Simulation summary

| Compound | Space group | Functional | Atomic volume [Å³/atom] |
|---|---|---|---|
| AsGe4Sb3Sr2 | Cm, no. 8 | MACE-MPA-0 (machine-learned potential) | 28.2 |
| SrLaAg2Ga2 intermetallic | P-3m1, no. 164 | MS-PBEl | 25.6 |